Computed values

- hexagonal GdInO3, Y_Gd (site 2 of 2), sublattice concentration 1/6: DFT-PBEsol total spin magnetic moment of the cell 35 μ_B, maximum local spin moment 6.869 μ_B
- alpha-B, S_B (7-fold site), S doping level: 8.33%: DFT-r2SCAN total spin magnetic moment of the cell 1 μ_B, maximum local spin moment 0.320 μ_B
- rhombohedral GaLaO3, W_Ga, sublattice concentration 1/8: r2SCAN+D3(BJ) total spin magnetic moment of the cell 3 μ_B, maximum local spin moment 1.475 μ_B
- K2FeO6I (space group Fm-3m), neutral Fe-on-I antisite, 40-atom cell: vdW-DF-cx (remark: not the ground state) total spin magnetic moment of the cell 25 μ_B, maximum local spin moment 3.841 μ_B
- CoTe (space group P4/nmm), Fe_Co, sublattice concentration 1/16: HISS total spin magnetic moment of the cell 33 μ_B, maximum local spin moment 3.336 μ_B
- LN-type O3TiZn, Hf_Zn, sublattice concentration 1/8: DFT-r2SCAN total spin magnetic moment of the cell 2 μ_B, maximum local spin moment 0.301 μ_B
- alpha-Mg3N2, Mn_Mg, sublattice concentration 1/24: r2SCAN+rVV10 total spin magnetic moment of the cell 5 μ_B, maximum local spin moment 3.962 μ_B
- Al5InP3Sb3 (space group P3m1), neutral V_Sb (site 1 of 3), 48-atom simulation cell: DFT-PBEsol (remark: doubtful: the moment doesn't fit the electron count, so bands are partly filled on this k-mesh) total spin magnetic moment of the cell 0.772 μ_B, maximum local spin moment 0.066 μ_B